First-principles data

compound & symmetry & method & C$_{11}$ [GPa] & C$_{12}$ [GPa] & C$_{13}$ [GPa] & C$_{33}$ [GPa] & C$_{44}$ [GPa] \\
\hline
trigonal CdPbTe$_{2}$ & #156 & MACE-MPA-0 (machine-learned potential) & 35.66 & 19.66 & 22.28 & 43.57 & -1.03 \\